Crystal & Case & Functional & Remark & Result \\
\hline
W(110) (clean surface) & reaction [C4H9S]* + MoO2Cl2 → Cl* + [C4H9S]MoO2Cl* at a full inhibitor layer of butanethiol (bound by BuSH → C4H9S* + ½ H2; 6.1 per nm²), cell footprint 1.48 nm² & r2SCAN+rVV10 & not checked against measurements & ΔE_r for forming the adsorbed products from the non-interacting reactants -1.32 eV; reaction energy between isolated reactants and isolated products 2.37 eV \\
Cu(111) (clean surface) & reaction AlH3(NMe3) → AlH2(NMe3)* + H* (AlH3(NMe3) = trihydrido(trimethylamine)aluminium) at a full inhibitor layer of butanethiol (bound by BuSH → C4H9S* + ½ H2; 6.1 per nm²), surface cell area 1.48 nm², p = 10 Pa & transition-state theory on rev-vdW-DF2//r2SCAN+rVV10 & not checked against measurements; a surface atom is drawn up, over an unknown barrier; from a constrained structure, not a true saddle; the final products' energy is unknown; with estimated vibrations & log10 of the net rate per site in s⁻¹ at 150 °C, ignoring competing reactions -37.0; log10 of the net rate per site in s⁻¹ at 250 °C, ignoring competing reactions -30.0; log10 of the net rate per site in s⁻¹ at 350 °C, ignoring competing reactions -25.1 \\
amorphous HfO2 with 6.7 OH per nm² & reaction [C4H9S]* + LaCp3 → C5H5* + [C4H9S]La(C5H5)2* (LaCp3 = tris(cyclopentadienyl)lanthanum) at a full inhibitor layer of butanethiol (bound by BuSH + OH* → C4H9S* + H2O; 3.3 per nm²), 1.19 nm² cell, gas at 10 Pa & transition-state theory on ωB97M-V//r2SCAN+rVV10 & not checked against measurements; an unconfirmed saddle; in the adsorbed product the ligand only bridges to the surface; one patch of a glass that a learned potential made; the product can fall back, so it assumes a further step that takes 1 s; with estimated vibrations & log10 of the net rate per site in s⁻¹ at 150 °C, ignoring competing reactions -8.4; log10 of the net rate per site in s⁻¹ at 250 °C, ignoring competing reactions -7.6; log10 of the net rate per site in s⁻¹ at 350 °C, ignoring competing reactions -8.8 \\
amorphous SiO₂ with 4.1 OH/nm² & tris(methylcyclopentadienyl)yttrium adsorbed, surface cell area 1.45 nm², p = 10 Pa & transition-state theory on r2SCAN+rVV10 & not checked against measurements; one patch of a glass that a learned potential made; the slab has a lower form & log10(θ) at adsorption-desorption equilibrium for the intact molecule, 250 °C, reactions ignored -3.0 \\
Ru(0001) (clean surface) & H2 adsorbed on a full inhibitor layer of methanethiol (bound by MeSH → CH3S* + ½ H2; 6.3 per nm²), surface cell area 1.57 nm², p = 10 Pa & transition-state theory on rev-vdW-DF2//r2SCAN+rVV10 & r2SCAN+rVV10 missed its lab check on layers' densities and losses & log10(θ) at adsorption-desorption equilibrium for the intact molecule, 250 °C, reactions ignored -9.1 \\
pristine TiN(100) & Mo(CO)6 adsorbed on a full inhibitor layer of aniline (bound by aniline → C6H6N* + ½ H2; 4.5 per nm²), less one molecule per cell,, surface cell area 1.78 nm², p = 10 Pa & transition-state theory on optB88-vdW//r2SCAN+rVV10 & not checked against measurements; its electronic state is in doubt; with estimated vibrations & log10(θ) at adsorption-desorption equilibrium for the intact molecule, 250 °C, reactions ignored -6.2 \\